Computed values

TcCl2F2 in Immm, #71 by r2SCAN+rVV10 → technetium electric field gradient (Vzz) -20.7 ×10²¹ V/m², ηQ(Tc) 0.10, absolute value of eQV_zz/h at the technetium nucleus 64.7 MHz, highest Tc NQR frequency 10.8 MHz, fluorine electric field gradient (Vzz) 10.5 ×10²¹ V/m², ηQ(F) 0.02